First-principles data

1. HfO2 in Pca21, Y on Hf's site, charge +1, spin 1, about C1 symmetry, nucleus: Hf with 7 O at 2.05 to 2.21 Å, 4.2 Å from the atom with the most spin: hybrid DFT (HSE06) (remark: a lower, rearranged state exists; the defect's images may have set the spin's place; the electron may be partly the host's own; the isotropic part lacks core polarization) Hf-177 isotropic HFCC -11.3 MHz, ¹⁷⁷Hf anisotropic hyperfine parameter b (A∥ = a + 2b) 0.36 MHz
2. ordered Hf0.5Zr0.5O2 in Pc, No. 7, fluorine–lanthanum complex (F_O–La_Zr), polar orthorhombic phase, Hf and Zr in alternate (001) planes, charge -1, spin 1/2, on the O site with 1 Hf and 2 Zr at a mean 2.11 Å, about C1 symmetry, nucleus: Hf with 7 O at 2.06 to 2.23 Å, 3.38 Å from the atom with the most spin: r2SCAN on HSE06 geometries (remark: hardly checked against measurements for such a metal; this charge is never the stable one; the isotropic part lacks core polarization) Hf-177 isotropic HFCC 21.6 MHz, ¹⁷⁷Hf anisotropic hyperfine parameter b (A∥ = a + 2b) -0.82 MHz
3. alpha-Al2O3 in R-3c, Hf on Al's site next to interstitial H, charge -1, spin 1/2, about C1 symmetry, nucleus: Hf with 1 H at 1.76 Å and 6 O at 2.07 to 2.21 Å, part of the defect and with the most spin: DD-PBE0 on HSE06 geometries (remark: hardly checked against measurements for such a metal; the orbital term is left out, and may be large; the isotropic part lacks core polarization) Hf-177 isotropic HFCC -101 MHz, ¹⁷⁷Hf anisotropic hyperfine parameter b (A∥ = a + 2b) 17.4 MHz
4. hafnon (HfSiO4), boron–vacancy complex (B_Si–V_O), charge 0, spin 1/2, about Cs symmetry, nucleus: Hf with 7 O at 2.10 to 2.29 Å, 3.61 Å from the atom with the most spin: hybrid DFT (HSE06) (remark: hardly checked against measurements for such a metal; the orbital term is left out, and may be large; the isotropic part lacks core polarization) Hf-177 isotropic HFCC 69.6 MHz, ¹⁷⁷Hf anisotropic hyperfine parameter b (A∥ = a + 2b) 9.10 MHz